Relaxed structures from a DFT study of the step Ru(dmbd)(CO)3 → Ru(dmbd)(CO)2* + CO* (dmbd = 2,3-dimethylbutadiene) on bare Al(111)

They can include metastable forms, forms that only their symmetry keeps from distorting, and reference structures, such as a clean host or a free molecule. Many lattices were held, and may come from another functional. Learned potentials proposed many of the starting structures, and made any amorphous part.

A slab (64 Al, 9 C, 10 H, 3 O and 1 Ru atoms), relaxed in r2SCAN+rVV10 with the first 32 atoms held:
87
Lattice="11.281 0 0 -5.6405 9.7696 0 0 0 22" pbc="T T F"
Al 0 1.628 4.75
Al 2.82 1.628 4.75
Al 5.641 1.628 4.75
Al 8.461 1.628 4.75
Al -1.41 4.071 4.75
Al 1.41 4.071 4.75
Al 4.23 4.071 4.75
Al 7.051 4.071 4.75
Al -2.82 6.513 4.75
Al 0 6.513 4.75
Al 2.82 6.513 4.75
Al 5.641 6.513 4.75
Al -4.23 8.956 4.75
Al -1.41 8.956 4.75
Al 1.41 8.956 4.75
Al 4.23 8.956 4.75
Al 1.41 0.814 7.053
Al 4.23 0.814 7.053
Al 7.051 0.814 7.053
Al 9.871 0.814 7.053
Al 0 3.257 7.053
Al 2.82 3.257 7.053
Al 5.64 3.257 7.053
Al 8.461 3.257 7.053
Al -1.41 5.699 7.053
Al 1.41 5.699 7.053
Al 4.23 5.699 7.053
Al 7.051 5.699 7.053
Al -2.82 8.141 7.053
Al 0 8.141 7.053
Al 2.82 8.141 7.053
Al 5.641 8.141 7.053
Al 8.439 0.001 9.321
Al 1.399 2.451 9.327
Al 9.852 2.452 9.331
Al -0.016 4.916 9.342
Al 8.451 4.892 9.342
Al -5.631 9.764 9.333
Al 7.039 2.443 9.351
Al 4.235 2.474 9.358
Al 2.838 4.924 9.441
Al 5.609 4.901 9.438
Al -1.413 7.333 9.37
Al 1.411 7.322 9.371
Al 4.207 7.295 9.435
Al 7.035 7.329 9.354
Al -2.828 9.752 9.356
Al -0.01 9.768 9.353
Al -0.017 1.641 11.618
Al 2.817 1.647 11.609
Al 8.447 1.625 11.645
Al -1.423 4.082 11.647
Al 1.375 4.082 11.59
Al 7.06 4.052 11.635
Al 4.226 8.996 11.563
Al 5.637 1.63 11.663
Al -2.832 6.512 11.659
Al -0.016 6.521 11.711
Al -1.413 8.958 11.683
Al 1.4 8.958 11.665
Al 5.625 6.506 11.829
Al -4.235 8.962 11.75
Al 4.203 4.108 11.883
Al 2.776 6.514 11.93
C -4.304 9.232 13.725
H 1.75 2.732 14.199
Ru 4.24 5.779 14.217
H 4.129 2.73 14.294
C 3.751 7.601 14.313
C 6.108 5.94 14.445
H 0.858 4.233 14.521
O 3.504 8.663 14.704
C 1.61 3.545 14.914
C 4.169 3.617 14.921
O 7.174 6.031 14.882
O -4.39 9.366 14.863
C 2.908 4.205 15.253
H 0.971 6.19 15.49
H 4.974 3.58 15.649
H 1.198 3.103 15.83
C 2.931 5.417 15.998
C 1.677 6.173 16.323
C 4.218 5.872 16.417
H 1.907 7.202 16.602
H 4.952 5.165 16.788
H 4.279 6.858 16.868
H 1.174 5.702 17.176

A slab (64 Al, 9 C, 10 H, 3 O and 1 Ru atoms), relaxed in rev-vdW-DF2 with the first 32 atoms held:
87
Lattice="11.281 0 0 -5.6405 9.7696 0 0 0 22" pbc="T T F"
Al 0 1.628 4.75
Al 2.82 1.628 4.75
Al 5.641 1.628 4.75
Al 8.461 1.628 4.75
Al -1.41 4.071 4.75
Al 1.41 4.071 4.75
Al 4.23 4.071 4.75
Al 7.051 4.071 4.75
Al -2.82 6.513 4.75
Al 0 6.513 4.75
Al 2.82 6.513 4.75
Al 5.641 6.513 4.75
Al -4.23 8.956 4.75
Al -1.41 8.956 4.75
Al 1.41 8.956 4.75
Al 4.23 8.956 4.75
Al 1.41 0.814 7.053
Al 4.23 0.814 7.053
Al 7.051 0.814 7.053
Al 9.871 0.814 7.053
Al 0 3.257 7.053
Al 2.82 3.257 7.053
Al 5.64 3.257 7.053
Al 8.461 3.257 7.053
Al -1.41 5.699 7.053
Al 1.41 5.699 7.053
Al 4.23 5.699 7.053
Al 7.051 5.699 7.053
Al -2.82 8.141 7.053
Al 0 8.141 7.053
Al 2.82 8.141 7.053
Al 5.641 8.141 7.053
Al 1.414 2.448 9.388
Al 7.051 2.43 9.43
Al 9.86 2.447 9.399
Al 4.255 2.464 9.426
Al -2.813 4.879 9.41
Al -0.002 4.912 9.414
Al -1.395 7.324 9.447
Al 1.42 7.317 9.443
Al 7.05 7.319 9.405
Al -2.814 9.738 9.42
Al -5.623 9.759 9.384
Al 0.002 9.752 9.433
Al 2.807 9.763 9.395
Al 2.859 4.922 9.523
Al 5.618 4.888 9.528
Al 4.214 7.278 9.503
Al 0.023 1.617 11.736
Al 2.863 1.63 11.728
Al 1.419 4.069 11.708
Al 4.263 8.96 11.68
Al 5.679 1.606 11.815
Al 8.49 1.602 11.798
Al 7.091 4.033 11.773
Al -1.387 4.059 11.785
Al -2.794 6.494 11.797
Al -1.366 8.934 11.846
Al 1.445 8.925 11.819
Al 0.022 6.501 11.87
Al -4.189 8.941 11.882
Al 5.663 6.492 11.974
Al 4.247 4.087 12.078
Al 2.809 6.49 12.156
C -4.052 9.222 13.869
H 1.709 2.789 14.288
Ru 4.303 5.732 14.406
H 4.088 2.681 14.453
C 3.911 7.588 14.485
C 6.188 5.805 14.626
H 0.841 4.308 14.668
O 3.724 8.676 14.867
C 1.582 3.583 15.041
O 7.273 5.85 15.048
O -4.042 9.365 15.019
C 4.148 3.567 15.097
C 2.897 4.2 15.412
H 1.016 6.258 15.641
H 4.943 3.489 15.844
H 1.151 3.105 15.942
C 2.953 5.412 16.17
C 1.721 6.215 16.486
C 4.257 5.816 16.612
H 1.988 7.244 16.769
H 4.963 5.074 16.995
H 4.351 6.803 17.074
H 1.19 5.76 17.342

A slab (64 Al, 9 C, 10 H, 3 O and 1 Ru atoms), relaxed in PBEsol with the first 32 atoms held:
87
Lattice="11.281 0 0 -5.6405 9.7696 0 0 0 22" pbc="T T F"
Al 0 1.628 4.75
Al 2.82 1.628 4.75
Al 5.641 1.628 4.75
Al 8.461 1.628 4.75
Al -1.41 4.071 4.75
Al 1.41 4.071 4.75
Al 4.23 4.071 4.75
Al 7.051 4.071 4.75
Al -2.82 6.513 4.75
Al 0 6.513 4.75
Al 2.82 6.513 4.75
Al 5.641 6.513 4.75
Al -4.23 8.956 4.75
Al -1.41 8.956 4.75
Al 1.41 8.956 4.75
Al 4.23 8.956 4.75
Al 1.41 0.814 7.053
Al 4.23 0.814 7.053
Al 7.051 0.814 7.053
Al 9.871 0.814 7.053
Al 0 3.257 7.053
Al 2.82 3.257 7.053
Al 5.64 3.257 7.053
Al 8.461 3.257 7.053
Al -1.41 5.699 7.053
Al 1.41 5.699 7.053
Al 4.23 5.699 7.053
Al 7.051 5.699 7.053
Al -2.82 8.141 7.053
Al 0 8.141 7.053
Al 2.82 8.141 7.053
Al 5.641 8.141 7.053
Al -1.41 2.447 9.359
Al 1.424 2.442 9.366
Al 7.049 2.439 9.373
Al 4.225 2.46 9.394
Al -2.815 4.886 9.364
Al 0.006 4.908 9.374
Al -1.387 7.343 9.39
Al 1.421 7.317 9.394
Al 7.04 7.329 9.387
Al -0.006 9.742 9.388
Al -5.624 9.763 9.367
Al 2.809 9.758 9.357
Al 2.851 4.92 9.495
Al 5.611 4.901 9.474
Al 4.215 7.284 9.479
Al -2.8 9.754 9.535
Al 4.241 8.976 11.645
Al -0.02 1.641 11.671
Al 5.666 1.622 11.693
Al 8.464 1.606 11.681
Al 7.078 4.042 11.682
Al -1.397 4.078 11.691
Al 1.397 4.08 11.673
Al -2.804 6.49 11.687
Al 1.419 8.937 11.727
Al 2.811 1.657 11.761
Al 0.011 6.517 11.762
Al -4.237 8.962 11.826
Al 5.653 6.514 11.916
Al -1.382 8.94 11.861
Al 4.228 4.087 12.015
Al 2.801 6.509 12.027
C 2.918 0.06 13.305
H 1.699 2.817 14.192
H 4.073 2.684 14.259
Ru 4.292 5.733 14.265
C 3.809 7.557 14.374
O 2.858 0.124 14.504
C 6.16 5.882 14.458
H 0.874 4.356 14.608
O 3.573 8.624 14.781
C 4.174 3.572 14.9
O 7.242 5.961 14.881
C 1.612 3.611 14.954
C 2.942 4.199 15.287
H 5.001 3.476 15.614
H 1.069 6.21 15.711
H 1.197 3.132 15.863
C 3.045 5.383 16.078
C 4.372 5.765 16.452
C 1.843 6.17 16.495
H 5.092 5.005 16.774
H 2.12 7.201 16.765
H 4.499 6.741 16.935
H 1.387 5.704 17.389
